Computed values

At the r²SCAN level, a Zn atom (bonded to 3 O; to 4 O without the defect; 2.28 Å from the defect) at an O vacancy with one H 2.8 Å away (charge -1; as H on metal; the missing O was bonded to 1 Ga and 2 Zn; the metals nearest to the vacant site are Zn at 1.5 Å, Ga at 1.6 Å, Zn at 1.9 Å, Zn at 3.2 Å and Zn at 3.5 Å) in amorphous Ga-Zn-O with Ga:Zn = 1:5 (remark: such values missed their lab check; a learned potential made the glass; metals trap two of the electrons, and in HSE06 such forms are almost never as stable as charge +1) shows a quadrupole coupling C_Q of ⁶⁷Zn of 45.8 MHz and a field-gradient asymmetry η of 0.48.
According to HSE06 on r2SCAN geometries, a Zn atom (with a share of the trapped electrons; neighbours O at 1.99, 2.02 and 2.03 Å; nearest metal Zn at 2.61 Å; 1.51 Å from the defect) at an O vacancy (charge 0; the missing O was bonded to 4 Zn; nearest metals Zn at 1.5 Å, Zn at 1.6 Å, Zn at 1.9 Å, Zn at 2.2 Å and Zn at 3.1 Å) in amorphous Ga-Zn-O with Ga:Zn = 1:2 (remark: such values missed their lab check; a learned potential made the glass) has a quadrupole coupling C_Q of ⁶⁷Zn of 16.9 MHz and a field-gradient asymmetry η of 0.72.
At the LAK on r2SCAN geometries level, a Zn atom (bonded to 4 O; 3.26 Å from the defect) at interstitial H (charge -1; as H on metal; nearest metals Zn at 1.7 Å, Ga at 1.9 Å, Zn at 2.1 Å, Ga at 2.4 Å and Zn at 2.9 Å) in amorphous 1:3:6 indium-gallium-zinc oxide (remark: such values missed their lab check; a learned potential made the glass; usually not the lowest form at this charge; the sign means little, as η is near 1) shows a quadrupole coupling C_Q of ⁶⁷Zn of 7.3 MHz.
At the HSE06 on r2SCAN geometries level, a Zn atom (bonded to 4 O at 1.94 to 2.06 Å) in amorphous In-Zn-O with In:Zn = 1:5 (pristine, quenched model 3) (remark: such values missed their lab check; a learned potential made the glass) shows a quadrupole coupling C_Q of ⁶⁷Zn of 19.9 MHz.
At the LAK on r2SCAN geometries level, a Zn atom (with a share of the trapped electrons; neighbours O at 1.93, 1.98 and 2.05 Å; nearest metal In at 2.63 Å; 2.48 Å from the defect) at interstitial H (charge -1; as a hydroxyl; nearest metals Zn at 2.5 Å, Zn at 2.5 Å, In at 2.6 Å, In at 2.9 Å and In at 3.1 Å) in amorphous In-Zn oxide (In:Zn = 1:1) (remark: such values missed their lab check; a learned potential made the glass; it may ionize in a larger cell; metals trap two of the electrons, and in HSE06 such forms are almost never as stable as charge +1; includes a lasting rearrangement of the glass) shows a quadrupole coupling C_Q of ⁶⁷Zn of -11.9 MHz and a field-gradient asymmetry η of 0.86.
According to HSE06 on r2SCAN geometries, a Zn atom (bonded to 4 O; 3.36 Å from the defect) at an O vacancy holding one H (charge -1; as H on metal; the missing O was bonded to 2 Ga and 1 Zn; nearest metals Zn at 1.7 Å, Ga at 1.7 Å, Ga at 2.1 Å, Zn at 3.4 Å and Ga at 3.5 Å) in amorphous Ga-Zn-O with Ga:Zn = 1:1 (remark: such values missed their lab check; a learned potential made the glass; metals trap two of the electrons) has a quadrupole coupling C_Q of ⁶⁷Zn of 27.5 MHz.
At the HSE06 on r2SCAN geometries level, a Zn atom (bonded to 4 O; 3.60 Å from the defect) at interstitial H (charge -1; as H on metal; nearest metals Zn at 1.8 Å, In at 2.0 Å, In at 2.1 Å, Zn at 2.9 Å and Zn at 2.9 Å) in amorphous In-Zn-O with In:Zn = 1:2 (remark: such values missed their lab check; a learned potential made the glass; usually not the lowest form at this charge; includes a lasting rearrangement of the glass) shows a quadrupole coupling C_Q of ⁶⁷Zn of 28.5 MHz.
At the HSE06 on r2SCAN geometries level, a Zn atom (bonded to 4 O; 3.44 Å from the defect) at an O vacancy (charge +2; the missing O was bonded to 1 In and 3 Zn; nearest metals Zn at 2.1 Å, Zn at 2.1 Å, In at 2.5 Å, Zn at 2.8 Å and In at 3.3 Å) in amorphous In-Zn-O with In:Zn = 1:3 (remark: such values missed their lab check; a learned potential made the glass) shows a quadrupole coupling C_Q of ⁶⁷Zn of -22.0 MHz.
According to r²SCAN, a Zn atom (bonded to 4 O at 1.90 to 2.06 Å) in amorphous 1:1:4 indium-gallium-zinc oxide (pristine, quenched model 5) (remark: such values missed their lab check; a learned potential made the glass) has a quadrupole coupling C_Q of ⁶⁷Zn of -20.5 MHz and a field-gradient asymmetry η of 0.44.
At the r²SCAN level, a Zn atom (bonded to 4 O at 1.88 to 2.09 Å) in amorphous 5:1:6 indium-gallium-zinc oxide (pristine, quenched model 6) (remark: such values missed their lab check; a learned potential made the glass) shows a quadrupole coupling C_Q of ⁶⁷Zn of -25.9 MHz and a field-gradient asymmetry η of 0.28.
At the LAK on r2SCAN geometries level, a Zn atom (bonded to 4 O; to 3 O without the defect; 3.71 Å from the defect) at an O vacancy (charge 0; the missing O was bonded to 2 Ga and 1 Zn; nearest metals Ga at 1.6 Å, Zn at 1.8 Å, Ga at 2.3 Å, Ga at 2.5 Å and Zn at 3.4 Å) in amorphous Ga-Zn-O with Ga:Zn = 2:1 (remark: such values missed their lab check; a learned potential made the glass) shows a quadrupole coupling C_Q of ⁶⁷Zn of 30.8 MHz.
At the LAK on r2SCAN geometries level, a Zn atom (bonded to 5 O; 2.53 Å from the defect) at interstitial H (charge -1; as a hydroxyl; nearest metals In at 2.2 Å, In at 2.5 Å, Zn at 2.5 Å, In at 2.9 Å and Zn at 3.2 Å) in amorphous In-Zn-O with In:Zn = 2:1 (remark: such values missed their lab check; a learned potential made the glass; it may ionize in a larger cell; metals trap two of the electrons, and in HSE06 such forms are almost never as stable as charge +1) shows a quadrupole coupling C_Q of ⁶⁷Zn of -17.3 MHz.